beta-Si3N4, (0001) face, 7.3-Å-thick slab; DFT (LDA); electron affinity χ 4.18 eV; vs experiment: Si3N4 (amorphous): electron affinity 2 eV
rutile SnO2, (100) face, 7.1-Å-thick slab; DFT-PBEsol; electron affinity χ 6.32 eV; vs experiment: SnO2 (P42/mnm): electron affinity 4.8 eV
InSb, (10-10) film, approximately 12 Å thick, with P on the outermost Sb sites; HSEsol; electron affinity χ 4.39 eV
BaZnAsF [P4/nmm, No. 129], (100) face, 6.3-Å-thick slab; HSE06@PBE; electron affinity χ 2.63 eV
In2AlP2As [P3m1], (11-20) surface, 4.2 Å film; RPBE; electron affinity χ 3.28 eV
KNa2AsO4 [I-42m], (100) surface, 11.5 Å film; DFT-r2SCAN; electron affinity χ 2.61 eV
Hf2Sn2Se3S5 [Cm], sheet, 1 layer; DFT-PBE (remark: doubtful); electron affinity χ 6.28 eV
CNH6F [R3m, No. 160], sheet, 2L; DFT (LDA) (remark: doubtful); electron affinity χ 5.09 eV
InGaN2 [Pmc21, No. 26], (010) face, 11.7-Å-thick slab; PW91; electron affinity χ 4.39 eV
wurtzite GaSb, (10-10) face, 3.7-Å-thick slab; DFT-HSE06; electron affinity χ 3.47 eV; vs experiment: GaSb (F-43m): electron affinity 4.06 eV (approximate value)
Bi3SbTe6 [Cm, No. 8], sheet, 1-layer slab; DFT (LDA); electron affinity χ 4.71 eV
MgZnO2 [Ama2, No. 40], (100) face, 8.2-Å-thick slab; DFT-PBE; electron affinity χ 3.72 eV
rock-salt PbSe, (001) face, 15.3-Å-thick slab; HSE06@PBE; electron affinity χ 3.67 eV; vs experiment: PbSe (Fm-3m): electron affinity 4.2 eV
Cd2SSe [R-3m, No. 166], (11-20) face, 7.8-Å-thick slab; DFT-PBE; electron affinity χ 4.90 eV
ZrO2 [Pnma, No. 62], (010) face, 6.8-Å-thick slab; DFT-PBE; electron affinity χ 2.18 eV; vs experiment: ZrO2 (phase not stated): electron affinity 2.4 eV
Zn5S3Se2 [R3m], (11-20) surface, 5.9 Å film; DFT-PBE; electron affinity χ 3.64 eV
Cd2HgSeTe2 [P3m1, No. 156], (11-20) face, 9.0-Å-thick slab; DFT (LDA); electron affinity χ 4.49 eV
InAs, (110) film, ~13 Å thick; r2SCAN+D3(BJ)-ATM; electron affinity χ 4.33 eV
InAlSb2 [R3m, No. 160], (11-20) face, 4.5-Å-thick slab; DFT-PBEsol; electron affinity χ 3.84 eV
alpha-NaN3, (100) face, 11.8-Å-thick slab; optB86b-vdW; electron affinity χ 1.60 eV
InGaAs2 [C2, No. 5], (100) face, 14.8-Å-thick slab; DFT-PBE; electron affinity χ 4.32 eV
rutile GeO2 [P42/mnm], (110) surface, 12.7 Å film; DFT-r2SCAN; electron affinity χ 6.46 eV
InTaO4, (001) film, about 8 Å thick, with Te for the outermost O; DFT-PBE; electron affinity χ 4.53 eV
zinc-blende SiGe, (110) face, 3.9 Å film with H-terminated surfaces; HSE06@PBE; electron affinity χ 2.51 eV